First-principles data

Within MACE-MPA-0 (machine-learned potential), Zn$_\text{Al}$ in AlCu$_4$Sc (F$\bar{4}$3m, no. 216) (1-in-4 replacement) is found to have an energy of substitution of 0.21 eV.
Sr$_\text{Nb}$ (6-fold site) in Nb$_3$Si$_2$ (P4/mbm, no. 127) (1-in-18 replacement) was studied in PBEsol, where its energy of substitution equals 3.00 eV.
Sb$_\text{Si}$ (4-fold site) in Zn$_4$CuCa$_2$Si$_3$ (C222, no. 21) (1-in-9 replacement) was studied in BEEF-vdW, where its energy of substitution equals -0.20 eV.
Within MACE-MPA-0 (machine-learned potential), Ge$_\text{O}$ (next to 1 Sn) in K2NiF4-type barium orthostannate (1-in-20 replacement) is found to have an energy of substitution of 6.45 eV.
Sn substituting for Al in La2PtAl (R3m) (1 in 8) was studied in PBEsol, where its energy of substitution equals -0.30 eV.
B$_\text{C}$ in cadmium cyanamide (R$\bar{3}$m, no. 166) (1-in-16 replacement) was studied in r2SCAN+D3(BJ)-ATM, where its energy of substitution equals 0.38 eV.
Within r2SCAN+D4+SOC, I$_\text{Br}$ in ThBrCl (P2$_1$/m, no. 11) (1-in-8 replacement) is found to have an energy of substitution of 0.67 eV.
Zn$_\text{Al}$ (next to 6 Al, 3 Ta and 3 Zr) in Al$_2$Ta$_3$Zr$_3$C$_4$ (P3m1, no. 156) (1-in-6 replacement) was studied in PBEsol, where its energy of substitution equals 0.74 eV.
Re$_\text{Ru}$ in RuLa$_2$LiO$_6$ (C2/m, no. 12) (1-in-4 replacement) was studied in PBEsol (remark: not the ground state), where its energy of substitution equals -2.51 eV.
Pb$_\text{In}$ in InCd$_3$ScO$_6$ (R3m, no. 160) (1-in-4 replacement) was studied in r2SCAN+rVV10, where its energy of substitution equals 1.93 eV.
Cl$_\text{Te}$ (site 2 of 4) in ZnHg$_2$STe$_2$ (Cm, no. 8) (1-in-12 replacement) was studied in r2SCAN (remark: doubtful), where its energy of substitution equals -0.89 eV.
Ga$_\text{Sn}$ (site 4 of 5) in ordered Sn$_{0.4375}$Ge$_{0.125}$Si$_{0.4375}$ (P2, no. 3) (1-in-14 replacement) was studied in PBEsol, where its energy of substitution equals 0.01 eV.
Within HSE06, Sc$_\text{Al}$ in paraelectric barium aluminate (1-in-12 replacement) is found to have an energy of substitution of -0.19 eV.
Within PBEsol, Te substituting for Zn in LiNbO3-type ZnGeO3 (R3c) (1 in 8) (remark: doubtful: two programs disagree under PBEsol) is found to have an energy of substitution of 4.75 eV.
Within r2SCAN+SOC, Ti$_\text{V}$ in CoIr$_2$V (P4/mmm, no. 123) (1-in-8 replacement) (remark: doubtful: it includes the strain energy of another functional's geometry) is found to have an energy of substitution of -0.94 eV.
Within r2SCAN+SOC, Pt substituting for Au (site 1 of 3) in AuSnSb (R3) (1 in 12) is found to have an energy of substitution of -0.78 eV.
Sb$_\text{S}$ (site 5 of 8) in ordered Cd$_{0.125}$Hg$_{0.25}$Zn$_{0.625}$S (P3m1, no. 156) (1-in-24 replacement) was studied in r2SCAN+D3(BJ)-ATM, where its energy of substitution equals 3.23 eV.
Within rVV10, Se$_\text{O}$ (4-fold site) in post-perovskite calcium iridate (1-in-18 replacement) (remark: doubtful: it includes the strain energy of another functional's geometry) is found to have an energy of substitution of 4.79 eV.
Within r2SCAN+D3(BJ), S$_\text{O}$ (site 1 of 3) in double perovskite TaAlCa$_2$O$_6$ (1-in-24 replacement) is found to have an energy of substitution of 4.90 eV.
Within rev-vdW-DF2, I$_\text{S}$ (site 2 of 2) in Pt$_2$ZrS$_2$Te$_4$ (P3m1, no. 156) (1-in-8 replacement) is found to have an energy of substitution of 0.41 eV.
Ni substituting for Au in Au2AgIn2Sn (P-4m2) (1 in 8) was studied in PET-OMat-S (machine-learned potential), where its energy of substitution equals 0.34 eV.
Within PBEsol, Nb substituting for Zr in Sc4ZrRh5 (P4/mmm) (1 in 4) is found to have an energy of substitution of 1.17 eV.
Ni substituting for Co in TiFeCo4 (F-43m) (1 in 16) was studied in MACE-MPA-0 (machine-learned potential), where its energy of substitution equals -0.01 eV.
Within BEEF-vdW, Pd$_\text{Pt}$ (site 1 of 2) in D022 Pt$_3$V (I4/mmm, no. 139) (1-in-24 replacement) (remark: doubtful: it includes the strain energy of another functional's geometry) is found to have an energy of substitution of 0.12 eV.
O$_\text{F}$ (site 3 of 3) in CrSrF$_5$ (C2/c, no. 15) (1-in-20 replacement) was studied in r2SCAN, where its energy of substitution equals 2.87 eV.
Ge$_\text{Al}$ (8-fold site) in Al$_4$ZnIr$_5$ (P4/mmm, no. 123) (1-in-16 replacement) was studied in PET-OMat-S (machine-learned potential), where its energy of substitution equals 2.28 eV.
Within PBEsol, Co substituting for Rh in VRh (P4/mmm) (1 in 16) is found to have an energy of substitution of 0.51 eV.
Within HSE06, Mo$_\text{Zr}$ in ordered Hf$_{0.5}$Zr$_{0.5}$N (P$\bar{6}$m2, no. 187) (1-in-9 replacement) is found to have an energy of substitution of 3.25 eV.
Ga substituting for Ge in Ag2HgGeSSe3 (Cm) (1 in 4) was studied in r2SCAN, where its energy of substitution equals -0.51 eV.
Ag$_\text{Fe}$ in fcc iron (Fm$\bar{3}$m, no. 225) (1-in-27 replacement) was studied in PBEsol (remark: doubtful), where its energy of substitution equals 1.81 eV.
Nb$_\text{Hf}$ in TiHf$_2$GeO$_8$ (P2/m, no. 10) (1-in-4 replacement) was studied in PET-OMat-S (machine-learned potential), where its energy of substitution equals 3.05 eV.
Within PBEsol, In$_\text{Ir}$ in CuAg$_3$Co$_3$Ir (P$\bar{4}$m2, no. 115) (1-in-4 replacement) is found to have an energy of substitution of -1.16 eV.